Simulation summary

We ran r2SCAN+D3(BJ)-ATM on the tetragonal HfZr₂NbN₄(110) surface [P4/mmm] (11.2 Å thick) and found that its density of electronic states g(E) within roughly 0.2 eV on either side of the Fermi level is 0.325 states/eV per atom.
When the cubic LaYPdCu(110) surface [F4̄3m] (10.0 Å thick) is calculated with optPBE-vdW (remark: doubtful), the density of electronic states g(E) within roughly 0.2 eV on either side of the Fermi level is 0.808 states/eV per atom.